DFT results

When an Al atom (bonded to 2 O at 1.77 to 1.79 Å, 1 C at 1.97 Å and 1 Al at 2.59 Å; 2.0 Å from the defect's centre; 1.1 Å into the amorphous Al2O3 from the interface at the C face (000-1) of 4H-SiC) at an O vacancy (charge -1; spin moment 1 μB; 1.8 Å into the amorphous Al2O3 from the interface at the C face (000-1) of 4H-SiC) in a stack of Al2O3-covered 4H-SiC(0001) is calculated with PBEsol ΔSCF on HSE06 geometries (remark: atoms' shifts narrowly missed their lab check; one small model of the interface; the frozen core made Al's shifts 12% off in test molecules), the Al 2p ΔBE (initial-state part, ref. mean BE inside a-Al2O3 without the defect) is -0.84 eV and the core-hole relaxation contribution to the Al 2p chemical shift vs. the defect-free a-Al2O3 interior average is -1.05 eV.